DFT results

With r2SCAN+rVV10, we obtain for a top Y atom (originally bonded to 5 O) carrying 2 CH3COO (the surface has 2 H on its O atoms) on Y2O3 (bixbyite), (111) surface, no adsorbates (surface unit cell of 1.94 nm²) (remark: a state may be metastable) a QTAIM charge of the Y atom of 2.20 e, a total Bader charge on the ligands of -1.70 e, a displacement of the Y atom away from the surface of 0.01 Å, a length of the shortest bond between Y and a surface atom of 2.10 Å and a residual coordination number of the Y atom to the surface of 4.